triclinic Zn2MgRb2Si2H10 (P-1) by r2SCAN => electronic permittivity by r2SCAN 3.69
monoclinic MoCa3O6 (P21/c) by r2SCAN => electronic permittivity by r2SCAN 4.40
orthorhombic ZrAgRbSeS2 (Pnma) by r2SCAN => electronic permittivity by r2SCAN 6.16
rhombohedral Sn2MgCa2Li2Te6 (R3m) by r2SCAN => electronic permittivity by r2SCAN 10.93
orthorhombic SnIn2CaN4 (Pmn21) by r2SCAN => electronic permittivity by r2SCAN 6.61
Rb16K16NaO8Cl15 (P2) by r2SCAN => electronic permittivity by r2SCAN 2.77
rhombohedral Sn2MgCa2S5 (R-3m) by r2SCAN => electronic permittivity by r2SCAN 7.38
orthorhombic Pd3Cs2Te4 (Fmmm) by r2SCAN => electronic permittivity by r2SCAN 8.41
orthorhombic CdCaRb2F6 (Pmc21) by r2SCAN => electronic permittivity by r2SCAN 2.19
tetragonal Zn3MgTe4 (I-42m) by r2SCAN => electronic permittivity by r2SCAN 7.00
trigonal AlInTeO6 (P-31c) by r2SCAN => electronic permittivity by r2SCAN 3.74
tetragonal Zn3OF4 (P-4m2) by r2SCAN => electronic permittivity by r2SCAN 2.43